Calculated properties

Crystal & Space group & System & Method & Remark & Result \\
\hline
elementary step Si2H6* → SiH3SiH2* + H* on Cl-covered Ru(0001) with 5.9 preadsorbed Cl atoms per nm² & - & 1.02 nm² surface supercell & harmonic transition-state theory on RPBE//rev-vdW-DF2 & - & log10 of the reactive sticking probability at 300 °C, assuming no blocking by the layer 0.0 \\
the aqueous cleavage of the Si-F bond of Si(OH)3-F by OH⁻ & - & 2 further explicit waters, etchant at 1 mol/L, associative path & ωB97M-V/C-PCM//B3LYP-D4 & this method missed its lab check & ΔG of the reactant complex vs. separated reactants (25 °C) -41.7 kJ mol⁻¹; Gibbs free energy difference ΔG at 25 °C of transition state 1 (Si-O formation accompanied by H transfer) with respect to the sum of the isolated reactants 2.2 kJ mol⁻¹; ΔG(INT) vs. separated reactants (adduct, 25 °C) -42.0 kJ mol⁻¹; ΔG(isolated reactants → transition state 2) for cleavage of the Si–F bond at 25 °C -32.0 kJ mol⁻¹; Gibbs free energy of the product complex relative to the separated reactants at 25 °C -60.3 kJ mol⁻¹ \\
single silver adatom at the B-type step edge, with its triangular microfacet, on rhenium (0001) & - & - & transition-state theory on PBEsol with r2SCAN+rVV10's prefactor & the same calculation in r2SCAN+rVV10 missed its lab check on barriers & adatom jump rate per path on the terrace at 25 °C 2.4e+10 s⁻¹; adatom jump rate per path on the terrace at 100 °C 5.4e+10 s⁻¹ \\
amorphous InGaO_x (In/Ga = 3/1) & - & Ga atom (neighbours O at 1.93, 1.95, 1.96, 1.99, 2.03 and 2.16 Å; nearest metal Ga at 2.90 Å), pristine, quenched model 8 & HSE06 ΔSCF on r2SCAN geometries & not checked against measurements; a learned potential made the glass & Ga 2p core-level binding energy shift relative to the Ga average in the defect-free film -0.17 eV \\
reaction Ti(CH3)2Cp2* → Ti(CH3)Cp2* + CH3* on Si-terminated C54-TiSi2(111) precovered with 2.8 (Cp) per nm² & - & 1.82 nm² surface supercell & optB88-vdW//rev-vdW-DF2 & the same calculation in rev-vdW-DF2 missed its lab check on clean surfaces' barriers; any barrier to entering the layer is left out; no saddle, and the path may rise further & E_max(proposed path) − E(gas-phase reactant) -0.75 eV \\
CoF2(110) surface & - & top Co atom (originally bonded to 5 F) carrying 1 acac (the surface has 1 F fewer), surface unit cell of 1.25 nm² & r2SCAN+rVV10 & - & atoms-in-molecules (AIM) Bader charge of Co 1.53 e; sum of the Bader charges of the ligands -0.67 e; outward displacement of the Co atom 0.11 angstrom; d_min(Co–surface) 2.01 angstrom; CN of Co to the surface (remaining bonds, excluding ligands) 5 \\
hafnium carbide & Fm-3m, No. 225 & vacancy-mediated migration of Mn, replacing carbon, with a carbon-site vacancy as its partner & DFT-r2SCAN & not checked against measurements; activation energies built on it missed their lab check & activation energy for migration in three dimensions 2.75 eV; highest saddle-point energy for solute jumps, relative to the most stable solute–vacancy pair 0.30 eV \\
wurtzite gallium nitride & - & (Li_Ga–Mg_Ga) defect complex, charge -1, spin 1, about Cs symmetry, nucleus: Ga with 4 N at 1.92 to 1.96 Å, 1.92 Å from the atom with the most spin, mean of 2 alike & DD-PBE0 on HSE06 geometries & the isotropic part lacks core polarization & ⁶⁹Ga isotropic hyperfine coupling -49.6 MHz; dipolar hyperfine coupling T(⁶⁹Ga) (A∥ = A_iso + 2T) -0.68 MHz \\
polar Pca2_1 Hf0.5Zr0.5O2(001) slab between the B faces of two ZrB2(0001) electrodes shorted together & - & 8-cation-plane slab with ordered cations, ZrB2 in the AlB2 structure epitaxially strained to the slab, atomically abrupt contacts, no domain walls, zero of polarization at cubic fluorite & PBEsol on r2SCAN+rVV10 geometries & not checked against measurements & electric field across the film thickness (negative when opposing the polarisation) 4.3 MV/cm \\
Si(100)-(2×1) with one NH2 and one H coadsorbed on each dimer in a non-alternating arrangement along the row & - & O atom (in CO2; bonded to C) of reacted CO2 (inserted into a surface Si-Si bond), adsorbate coverage of 0.85 per nm² & r2SCAN ΔSCF on r2SCAN+rVV10 geometries & not checked against measurements; other products may be lower & O 1s CLS in the initial-state approximation, relative to O bonded to C in isolated CO2 molecules -2.72 eV \\
heavily doped AlAs (F-43m) with 3.12% substitution of As by Te ([Te] = 6.8×10²⁰ cm⁻³) & - & periodic neutral impurities, r2SCAN lattice of the undoped host, spin-orbit coupling neglected & LAK on r2SCAN geometries & not checked against measurements & M_rms·V_cell for dopant scattering of electrons (q = 1.11 Å⁻¹, states 0.00 eV from Ec) 71 eV Å³ \\
dissociation of adsorbed CH2NH2 into CHNH2* and H* on Al-terminated NiAl(100) & - & - & rev-vdW-DF2 & - & dTS(C-H), breaking bond 1.80 angstrom; ν_imag of the transition state (magnitude, slab frozen) 527 cm-1; net Bader charge of the adsorbate at the transition state -0.88 e; zero-point energy correction to the forward activation energy -0.18 eV \\
InGaZnO4 & P2/m & Li on Zn's site next to N on O's site, with its cations ordered, on the O site with 2 Ga + 2 Zn neighbours at a mean 2.03 Å, net spin 1 μB at charge +1 and 0 μB at charge 0 & HISS + one-dimensional multiphonon theory with HSE06 coupling & one charge is never the lowest (negative U); such values missed their lab check badly, and real capture can be far faster & direct multiphonon-emission cross section for valence-band hole capture at room temperature, q = 0 1.3e-15 cm² \\
bare α-Al2O3(0001) & - & reaction Zr(NMe2)4 → Zr(NMe2)3* + NMe2* (dissociative adsorption), 1.37 nm² surface cell & r2SCAN+rVV10 & - & ZPE correction to the pre-reaction adsorption energy 0.06 eV \\
gallium phosphide & F-43m, No. 216 & Ga-site Si in the core of the 90° Ga-core Shockley partial, Burgers vector 1/6⟨112⟩, line along ⟨110⟩, glide plane (111), core structure: glide set, with the double-period reconstruction, one defect per 15.4 Å of line & DFT-r2SCAN & this method missed its lab check in Si; includes the potential of a charged line, which depends on the cell & defect–dislocation binding energy for q = +1, positive for attraction 0.75 eV \\
surface reaction CH3N(CH2)CHC(CH2)O_ads → CH3N(CH)CHC(CH2)O_ads + H_ads on NiSi(010) terminated by both Ni and Si atoms (axis convention b < a < c) & - & - & rev-vdW-DF2 & this method missed its lab check & activation energy from the adsorbed reactant 1.30 eV \\
pristine Ni(111) & - & ordered monolayer of the thiol C10H5F17S (R-SH → RS* + ½ H2, R = 1H,1H,2H,2H-perfluorodecyl), grafting density 2.75 molecules/nm², 1 per simulation cell & optB88-vdW on rev-vdW-DF2 geometries & not checked against measurements; uncertain by about 0.2 μB & change in spin moment of the ferromagnetic slab upon adsorption -0.6 μB per molecule \\
ZnF2(110) with a single extra ZnF2 formula unit & - & ligand transfer F* + AlCl(CH3)2 → CH3* + AlFCl(CH3), which hands CH3 to the added Zn atom (originally bonded to 5 F), surface unit cell of 1.65 nm² & r2SCAN+rVV10 & not checked against measurements & adsorption energy of the reactant in the initial state, negative when bound -2.43 eV \\
reactant complex of the gas-phase reaction MoCp2 + Si(OOH)(OSiH3)3 → MoH(OOSi(OSiH3)3)Cp2 & - & triplet; second reactant: a molecular model of a hydroperoxide; surface modeled: silica & r2SCAN-D4//ωB97X-D3(BJ) & not checked against measurements & enthalpy at 298 K with respect to the infinitely separated reactants -46.3 kJ mol⁻¹ \\
amorphous SiO2 (4.1 F nm⁻²) & - & ligand transfer F* + Zn(CH3)2 → CH3* + ZnF(CH3), which hands CH3 to a top Si atom (originally bonded to 3 O and 1 F), surface unit cell of 1.45 nm² & r2SCAN+rVV10 & one patch of a glass that a learned potential made; the surface is metastable, as it has a lower form & Bader charge of the reacting Si at the TS 3.31 e; Bader charge of the reacting F at the TS -0.86 e; Bader charge of the reacting Zn at the TS 1.01 e; Bader charge of the reacting C at the TS -0.67 e \\
α-quartz germanium dioxide & P3121, No. 152 & (Al_Ge–Vac_O) defect complex, q = +1 & DFT-r2SCAN & - & QTAIM charge of a single O atom 4.7 Å away from the defect centre -1.23 e; QTAIM charge of a single O atom 4.8 Å away from the defect centre -1.37 e; QTAIM charge of a single Ge atom 4.8 Å away from the defect centre 2.50 e; QTAIM charge of a single O atom 5.2 Å away from the defect centre -1.28 e; QTAIM charge of a single Ge atom 6.2 Å away from the defect centre 2.50 e \\
ditantalum nitride & P-31m, No. 162 & vanadium in an interstitial position & DFT-r2SCAN & - & QTAIM atomic charge q(V) 0.20 e; magnetic moment on the V atom 0 Bohr magnetons; V_rel 19.4 Å3; shortest vanadium-nitrogen distance 1.95 angstrom; shortest vanadium-tantalum distance 2.15 angstrom \\
amorphous InZnO_x (In/Zn = 2/1) & - & Zn atom (neighbours O at 1.87, 1.94 and 2.00 Å; nearest metal In at 2.96 Å; 2.36 Å from the defect) at an O vacancy with one H 2.7 Å away (charge 0; as H on metal; the missing O was bonded to 3 In; the metals nearest to the vacant site are In at 1.7 Å, Zn at 2.4 Å, In at 2.5 Å, Zn at 2.5 Å and Zn at 3.2 Å) & HSE06 on r2SCAN geometries & not checked against measurements; a learned potential made the glass; the structure isn't a minimum in HSE06; it may ionize in a larger cell; the isotropic part lacks core polarization; this form is never the stable one in HSE06 & isotropic HFCC of ⁶⁷Zn -10.0 MHz; principal ⁶⁷Zn HFCC (smallest in magnitude) -3.4 MHz; principal ⁶⁷Zn HFCC (middle in magnitude) -11.1 MHz; ⁶⁷Zn hyperfine principal value (largest in magnitude) -15.6 MHz \\
the gas-phase dissociative ionization e⁻ + GeH3(NHtBu) → GeH2(NHtBu)⁺ + H + 2 e⁻ & - & - & CCSD(T)//ωB97X-D3(BJ) & not checked against measurements & thermochemical threshold at 0 K 9.77 eV \\